r2SCAN+rVV10 gives a ferroelectric Pca2_1 HfO<sub>2</sub>(001) film sandwiched between Ru(0001) electrodes under short-circuit conditions (8 cation planes thick, hcp Ru strained to fit the film, abrupt single-domain model, polarization counted from cubic fluorite, polarized from bottom to top, with one O moved from the film's outermost layer into the electrode at the top interface, one per 79 Å², neutral cell, planes counted from the interface that the polarization points away from) (remark: not checked against measurements; the electrode is strained by up to 6.4%) an out-of-plane polar cation–anion displacement in cation layer 2 of 0.28 Å, an out-of-plane polar cation–anion displacement in cation layer 3 of 0.29 Å, an out-of-plane polar cation–anion displacement in cation layer 4 of 0.29 Å, an out-of-plane polar cation–anion displacement in cation layer 5 of 0.30 Å, an out-of-plane polar cation–anion displacement in cation layer 6 of 0.30 Å and an out-of-plane polar cation–anion displacement in cation layer 7 of 0.32 Å. r2SCAN on HSE06 geometries gives Li on Mg's site in MgO (Fm-3m) (charge +1, spin 1, about Cs symmetry, nucleus: O with 6 Mg at 2.08 to 2.14 Å, 2.95 Å from the atom with the most spin, mean of 2 alike) (remark: HSE06, which gave the structure, may spread the hole too far) a ¹⁷O quadrupole coupling constant of -0.78 MHz and a N↑ − N↓ in the atom's Voronoi cell of 0.044 electrons. transition-state theory on r2SCAN+rVV10 gives the etch step (*Ge)SiH3 + HF(g) → *GeH + SiH3F(g) (HF breaking the last Si-Ge back bond) on Ge(111), with one H on each top Ge atom (1.25 nm² cell) (remark: this method missed its lab check on barriers) a log10 of the rate of passage through the TS in s⁻¹ per free site from the gas-phase reactant at 1 Torr and 25 °C of -17.9, a log10 of the rate of passage through the TS in s⁻¹ per free site from the gas-phase reactant at 1 Torr and 250 °C of -9.2, a log10 of the rate of passage through the TS in s⁻¹ per free site from the gas-phase reactant at 1 Torr and 600 °C of -4.4 and a log₁₀ of the surface reaction rate constant k (s⁻¹) from the adsorbed state at 25 °C of -10.6. HSE06-D3(BJ)//r2SCAN+rVV10 predicts that the reaction O-H* + O-La(OH)2* → (O)2La(OH)* + H2O (condensation; following O-H* + LaCp3 → O-La(C5H5)2* + CpH and then O-La(C5H5)2* + H2O → O-La(C5H5)(OH)* + CpH and then O-La(C5H5)(OH)* + H2O → O-La(OH)2* + CpH; the grafted La is bonded to two O and three OH of the surface) on amorphous SiO<sub>2</sub> surface with 4.1 OH groups per square nanometer (1.45 nm² supercell) (remark: one patch of a glass that a learned potential made; the initial surface has a lower form) has a calculated thin-slab band gap with surface states for the starting surface of 6.50 eV, a highest occupied orbital energy E<sub>HOMO</sub> of the unreacted slab (vacuum level at zero) of -8.05 eV and a pre-reaction slab LUMO (vs. vacuum) of -1.55 eV. r2SCAN+rVV10 gives the band of the antisymmetric N-H stretch of weakly hydrogen-bonded NH2 bonded to Si (the higher in wavenumber of 2 such; one mode per cell) at the reacting site after the step N-H* + HfI4 → N-HfI3* + HI on β-Si3N4(0001) with 6.0 NH2 and 6.0 NH per nm² (1.5 nm² cell) (remark: such values missed their lab check in r2SCAN+rVV10; the product may have lower forms) a harmonic normal-mode frequency of 3619 cm^-1 and a harmonic band position after H → D exchange of 2660 cm^-1. r2SCAN+rVV10 predicts that the reaction Ge-Se + HF → Ge-F + H-Se of one molecule with one Ge-Se bond in amorphous GeSe2 (at one 2.4 Å bond picked for a low product, with the attacked Ge bonded to 4 Se, and the leaving Se to 2 Ge at an angle of 79° to the bond) (remark: a learned potential made the glass) has a ZPE(pre-reaction complex) − ZPE(free molecule) − ZPE(empty glass) of 0.04 eV and a ΔE<sub>ZPE</sub> for the reaction (starting from the free gas and the empty glass) of 0.00 eV. HSE06 + transition-state theory with r2SCAN prefactors gives hydrogen interstitial (H_i) in amorphous In-La oxide with In:La = 5:1 (site average) (remark: a learned potential made the glass; not checked against measurements) a log10 of the hop rate (s⁻¹) for the lowest-barrier H jump between metal atoms, charge state -1, 100 °C of 5.2, a log10 of the hop rate (s⁻¹) for the lowest-barrier H jump between metal atoms, charge state -1, 250 °C of 7.4 and a log10 of the hop rate (s⁻¹) for the lowest-barrier H jump between metal atoms, charge state -1, 400 °C of 8.6. rev-vdW-DF2 gives CH<sub>3</sub>CH<sub>2</sub>I on MeCp-covered Rh(111) (MeCp coverage 1.9 nm⁻²) (surface cell area 1.57 nm²) a d(I_ads–Rh_surf), shortest of 2.67 Å, a maximum C–H bond distance in the adsorbate of 1.11 Å, a C–C bond distance in the adsorbate of 1.50 Å and a C–I bond length in the adsorbate of 2.29 Å. binary-encounter-Bethe (BEB) theory on G0W0 levels//ωB97X-D3(BJ) predicts that gaseous Si(OEt)4 (name: tetraethoxysilane (TEOS)) (remark: not checked against measurements) has an electron kinetic energy at the ionisation cross-section peak (E<sub>peak</sub>) of 80 eV. r2SCAN+rVV10 predicts that the reaction H2O(g) → OH* + H* (dissociative adsorption; OH goes to the Ga atom and H to the As atom) at two bonded surface atoms (bare Ga and bare As) on clean GaAs(110) surface (1.35 nm² surface cell) (remark: not checked against measurements) has an adsorption energy of the reactant before it reacts (negative values mean binding) of -0.97 eV, a reaction energy relative to the separated reactants of -0.06 eV and a reaction energy at the most stable site found, from separated reactants to product of -0.54 eV. HSE06 predicts that H in an interstitial position adjacent to Zr-site Y in monoclinic zirconium oxide (P2<sub>1</sub>/c) (charge -1, spin 1/2, about C1 symmetry, nucleus: O with 4 Zr at 2.15 to 2.26 Å, 3.87 Å from the atom with the most spin) (remark: this charge is never the stable one) has a ¹⁷O hyperfine coupling (A<sub>xx</sub> + A<sub>yy</sub> + A<sub>zz</sub>)/3 of -0.86 MHz, an axial component of the ¹⁷O hyperfine tensor, (A∥ − A<sub>iso</sub>)/2 of -2.82 MHz, a ¹⁷O quadrupole coupling constant of -0.63 MHz, a η<sub>Q</sub> of 0.45, a N↑ − N↓ in the atom's Voronoi cell of 0.030 electrons and a N<sub>p</sub>↑ − N<sub>p</sub>↓ in the atom's PAW sphere of 0.009 electrons. r2SCAN+rVV10 gives an isolated W adatom on Al(111) with 25% Pb in the top layer (remark: this method missed its lab check on metal adatoms; the added element's arrangement is assumed; one such structure, met by chance) an adsorption energy from the free atom, once it has entered or rearranged the surface of -7.781 eV. LC-ωPBE-D3(BJ)/SMD//B3LYP-D4 predicts that the aqueous cleavage of the Si-H bond of SiH(GeH3)2-H (a cluster model of SiGe) by acid hydrolysis with H3O⁺ (3 further explicit waters, etchant at 1 mol/L, direct path with no adduct) (remark: this method missed its lab check; the change with temperature is unreliable; probably too high, as the hydronium must stay beside the bond) has a common logarithm of the transition-state theory (TST) rate per bond per second in 1 molar etchant at 80 °C of -8.5 and a common logarithm of the transition-state theory (TST) rate per bond per second in 1 molar etchant at 160 °C of -6.2. r2SCAN+rVV10//rev-vdW-DF2 predicts that I loss from SiH<sub>2</sub>I<sub>2</sub>* to give SiH<sub>2</sub>I* and I* on the Si-terminated (112) facet of tetragonal-phase MoSi<sub>2</sub> already covered by 5.6 I adatoms per nm² (surface cell area 1.24 nm²) (remark: the same calculation in rev-vdW-DF2 missed its lab check on clean surfaces' barriers; the surface itself rearranges; the barrier may be far too high, as the path may not begin at the reactant's lowest pose; the layer rearranges into a higher form than its reference, and a lower one may exist; the search may have missed a lower arrangement of the layer) has an E<sub>TS</sub> − E<sub>IS</sub>, with the adsorbed reactant as initial state of 1.39 eV. HSE06 predicts that B-site Co in boron nitride (F-43m) (charge 0, spin 1, about Cs symmetry, nucleus: B with 4 N at 1.51 to 1.57 Å, 2.63 Å from the atom with the most spin) (remark: in a test radical the isotropic part was over 25% off the all-electron value) has a principal ¹¹B hyperfine coupling constant of smallest magnitude of 0.01 MHz, an intermediate-magnitude principal value of the ¹¹B hyperfine tensor of 0.39 MHz, a largest-magnitude principal value of A(¹¹B) of 3.53 MHz and a core spin-polarisation contribution to the ¹¹B Fermi contact term of 0.01 MHz. LDA gives layered hexagonal (held flat) ZnO with Se on 2.08% of the anion sites (σ = 0, Zn<sub>48</sub>O<sub>47</sub>Se supercell) (remark: not checked against measurements) a total energy relative to the wurtzite structure of 134.3 meV per formula unit. r2SCAN + T-matrix and Boltzmann transport predicts that Zn in an interstitial position in corundum-type gallia (charge state +2, free-carrier scattering neglected, defect concentration 1 × 10²⁰ cm⁻³) (remark: this method missed its lab check on dopants that give free carriers; the defect's scattering is probably a little low) has an in-plane (⊥ c) lattice thermal conductivity at 300 K of 12.9 W/(m·K) and a phonon thermal conductivity parallel to the c-axis at T = 300 K of 13.7 W/(m·K). HSE06 on r2SCAN geometries gives an O atom (bonded to 4 Ga; 2.74 Å from the defect) at an O vacancy with one H 3.9 Å away (charge +1; as H on metal; the missing O was bonded to 3 Ga; the metals nearest to the vacant site are Ga at 1.8 Å, Ga at 2.1 Å, Ga at 2.4 Å, Ga at 2.9 Å and Ga at 3.2 Å) in amorphous GaZnO_x (Ga/Zn = 5/1) (remark: such values missed their lab check; a learned potential made the glass) a C_Q (e²qQ/h) of ¹⁷O of -2.61 MHz. detailed balance with unit sticking on optB88-vdW//rev-vdW-DF2 gives Cu(hfac)(vtms) adsorbed on Al/Cu-terminated θ-CuAl2(101) (hfac: hexafluoroacetylacetonate, vtms: vinyltrimethylsilane, SiC5H12) (remark: the same calculation in rev-vdW-DF2 missed its lab check on binding energies; some starts fell apart, so it may be short-lived) a log10 of the rate constant for desorption in s⁻¹ at 200 °C of -7.6, a log10 of the rate constant for desorption in s⁻¹ at 300 °C of -3.1 and a log10 of the rate constant for desorption in s⁻¹ at 400 °C of 0.0. ωB97M-V/SMD//B3LYP-D4 predicts that transition state 1 of the Si(NHSiH<sub>3</sub>)<sub>2</sub>(NH<sub>2</sub>)-NHSiH<sub>3</sub> + H<sub>2</sub>PO<sub>4</sub>⁻ reaction in water (Si-N cleavage, silicon nitride cluster model) (3 further explicit waters, etchant at 1 mol/L, associative path; at this point: Si-O forms) has a Si(central)–N(leaving) Wiberg index of 0.74, a charge of the central Si in Knizia's intrinsic atomic orbital scheme of 1.73 e, an IAO charge on the leaving N of -1.18 e and a Wiberg bond index (WBI) for the incipient Si–O bond of 0.16. r2SCAN on r2SCAN+rVV10 geometries gives a surface O atom (bonded to 3 Y, and to Mo of the adsorbate; 0.2 Å below the adsorbate-free surface's top heavy atom) beside reacted MoO2Cl2 (split into ClMoO2 (on O and Y) and Cl (on Y)) on surface-fluorinated bixbyite Y<sub>2</sub>O<sub>3</sub>(111) (3.1 F_br/nm²) (areal coverage of 0.52 per square nanometer) (remark: other products may be lower) a ground-state q<sub>Bader</sub>(O) of -1.20 e and a final-state Bader charge of O, including the core-hole charge of -0.75 e. r2SCAN with half a core hole predicts that an O atom (neighbours Zn at 1.91 Å (which has 4 O), Zn at 1.93 Å (4 O), In at 2.10 Å (6 O)) in amorphous InZnO_x (In/Zn = 2/1) (melt-quench model no. 5, without defects, 1 eV smearing, energy calibration from the experimental ZnO peak position) (remark: not checked against measurements; a learned potential made the glass) has an O K-edge absorption cross section at the 1st of 4 peaks of 0.71 Mb, a σ<sub>abs</sub> at O K-edge peak 2 of 4 of 1.00 Mb, an O K-edge XAS peak height (absolute cross section, 3rd of 4 peaks) of 0.73 Mb and an O K-edge absorption cross section at the 4th of 4 peaks of 0.54 Mb. transition-state theory on RPBE//r2SCAN+rVV10 predicts that the etch step (*Si)2(*SiH)Si• + HBr(g) → (*Si)2(*SiH)SiBr + H(g) (the dangling bond taking Br from HBr) on Si(100)-(2×1):H with one H per dimer atom (1.18 nm² surface cell) (remark: r2SCAN+rVV10 missed its lab check on barriers; semilocal DFT tends to lower or remove radicals' barriers) has a log10 of the rate of passage through the TS in s⁻¹ per free site from the gas-phase reactant at 1 Torr and 25 °C of -4.8, a log10 of the rate of passage through the TS in s⁻¹ per free site from the gas-phase reactant at 1 Torr and 250 °C of -1.0, a log10 of the rate of passage through the TS in s⁻¹ per free site from the gas-phase reactant at 1 Torr and 600 °C of 1.3 and a log₁₀ of the surface reaction rate constant k (s⁻¹) from the adsorbed state at 25 °C of 3.3. rev-vdW-DF2 predicts that CH<sub>3</sub>CH<sub>2</sub>I* → C<sub>2</sub>H<sub>5</sub>* + I* on Pt(111) (remark: this method missed its lab check; further bonds break past the saddle) has an E<sub>TS</sub> − E<sub>IS</sub>, with the adsorbed reactant as initial state of 0.26 eV and an apparent activation barrier, referenced to the gas-phase reactant of -0.95 eV. DD-PBE0 on HSE06 geometries gives Li in an interstitial position adjacent to Ga-site Fe in gallium(III) nitride (charge 0, spin 2, about Cs symmetry, nucleus: Fe with 4 N at 1.97 to 2.15 Å and 1 Li at 2.33 Å, part of the defect and with the most spin) a N↑ − N↓ in the atom's Voronoi cell of 3.580 electrons. HSE06 on r2SCAN geometries predicts that an In atom (bonded to 6 O; 2.15 Å from the defect) at an O vacancy (charge +2; the missing O was bonded to 4 In; nearest metals In at 2.1 Å, In at 2.3 Å, In at 2.6 Å, In at 2.7 Å and In at 3.3 Å) in amorphous-phase In<sub>2</sub>O<sub>3</sub> (remark: such values missed their lab check, which had only other elements; a learned potential made the glass) has a C_Q(¹¹⁵In) of -201 MHz. ωB97M-V/C-PCM//B3LYP-D4 gives aqueous-phase scission of the Si-N linkage of the cluster SiF<sub>3</sub>-N(SiH<sub>3</sub>)<sub>2</sub> (model for Si3N4) by H<sub>2</sub>O<sub>2</sub>, keeping the O-O bond of H<sub>2</sub>O<sub>2</sub> unbroken (3 extra explicit H2O, [etchant] = 1 M, associative pathway) (remark: this method missed its lab check) a ΔG of the product complex vs. separated reactants (25 °C) of 3.2 kJ/mol. RPBE on rescaled rev-vdW-DF2 geometries predicts that C diffusing inward at the Si-terminated C49-TiSi<sub>2</sub>(021) surface (axes a < c < b, 1.2 C atoms/nm², from its most stable site on the surface to that up to 2.37 Å deep) (remark: not checked against measurements; the real surface would probably be partly covered by its own adatoms) has a zero-point-exclusive overall barrier height of 1.56 eV. harmonic transition-state theory on r2SCAN+rVV10//rev-vdW-DF2 gives the dissociation of adsorbed Al(CH<sub>3</sub>)<sub>2</sub>Cl into adsorbed Al(CH<sub>3</sub>)Cl and CH<sub>3</sub> on the Al-terminated Ni<sub>2</sub>Al<sub>3</sub>(10-11) surface (remark: the same calculation in rev-vdW-DF2 missed its lab check on barriers) a log10 k<sub>f</sub>(200 °C) in s⁻¹ of 10.2, a log10 k<sub>f</sub>(300 °C) in s⁻¹ of 10.7, a log10 k<sub>f</sub>(400 °C) in s⁻¹ of 11.0, a lg(k<sub>rev</sub>/s⁻¹) at 300 °C, site-normalised, unit coverages of 7.9 and a log10 of the reaction probability per gas-surface collision at 300 °C of 0.0. r2SCAN with semicore states predicts that an O atom (bonded to 4 In at 2.12 to 2.39 Å) in amorphous In-Ga oxide (In:Ga = 2:1) (defect-free, quenched sample 3) (remark: such values missed their lab check; a learned potential made the glass) has a C_Q (e²qQ/h) of ¹⁷O of -3.23 MHz. r2SCAN+rVV10//rev-vdW-DF2 predicts that CH2CHCH2 adsorbed on Al/Ir-terminated IrAl(110) precovered with 3.9 Al per nm² (1.02 nm² cell) (remark: the same calculation in rev-vdW-DF2 missed its lab check on clean surfaces) has a formation energy relative to CH<sub>4</sub>(g) and H<sub>2</sub>(g) of 1.57 eV and an adsorption energy difference from the bare surface (positive if weaker) of -0.53 eV. optB88-vdW//rev-vdW-DF2 predicts that atomic C adsorbed on Ru/Si-terminated CsCl-type RuSi(110) precovered with 12.3 Si per nm² (surface cell area 0.97 nm²) (remark: the same calculation in rev-vdW-DF2 missed its lab check on clean surfaces) has a formation energy relative to CH<sub>4</sub>(g) and H<sub>2</sub>(g) of 1.85 eV and an adsorption energy difference from the bare surface (positive if weaker) of -0.34 eV.